First-principles data

SrAuP in P63/mmc was studied in HSEsol, where its calculated electronic band gap equals 0.00 eV.
Within BEEF-vdW, BaO6Pa2 in P4/mmm, #123 (compare: mixture) is found to have an E_f (BEEF-vdW) of -3.536 eV/atom, a BEEF-vdW ensemble spread in E_form of 0.308 eV/atom, an uncertainty in the energy above the competing-phase mixture of 9 meV per atom and a fraction of the ensemble in which it is lower in energy than the mixture of competing phases of 54 %.
Cr3Li4NiO8 in C2/m, #12 was studied in r2SCAN, where its atomic volume equals 8.6 Å^3/atom.
ordered W0.5Mo0.5Te2 in P-6m2, #187 was studied in r2SCAN, where its magnetic moment equals 0.00 Bohr magnetons per atom.
Ca2MgP2 in Pmc21 was studied in HSE06, where its calculated electronic band gap equals 1.99 eV.
LiH5TeO6 in P1 (no spin) was studied in r²SCAN+rVV10, where its calculated electronic band gap equals 3.95 eV.
ZnNi3Al2O8 in Cm was studied in r²SCAN+U, where its maximum local magnetic moment equals 1.35 Bohr magnetons, its μ_0M equals 0.35 T, its absolute DOS spin polarization at E_F equals 100 % and its E(lowest non-FM order) − E(FM) equals 4.9 meV per magnetic atom.
orthorhombic silver indium diselenide was studied in r²SCAN+rVV10, where its shear modulus μ equals 12 GPa and its elastic modulus equals 34 GPa.